Simulation summary

At the DD-RSH-CAM level, Zr on Y's site in YCuSe2 (C2/m) shows a donor level (+/0) above Ev of 1.49 eV, a donor level (+/0) below Ec of 0.76 eV, an acceptor level (0/−) above Ev of 2.13 eV and an acceptor level (0/−) below Ec of 0.12 eV.
At the HSE06 level, Al on the Zn site in Al2ZnGeN4 (I-42m, #121) shows a donor level (+/0) above Ev of 4.18 eV and a donor level (+/0) below Ec of 0.05 eV.
At the r2SCAN level, a (111)-oriented antiperovskite SnYb3O surface (Pm-3m, #221) (outermost layer half a plane of O, subsurface Yb3Sn) shows a specific surface energy of 1.15 J/m^2.
At the r2SCAN with HSE06 band edges level, the Cd self-interstitial in Cd3MgO4 (P-43m, #215) (remark: further charges may be stable) shows a double donor level (2+/+) above Ev of 1.71 eV, a double donor level (2+/+) below Ec of 0.12 eV, a donor level (+/0) above Ev of 1.80 eV and a donor level (+/0) below Ec of 0.03 eV.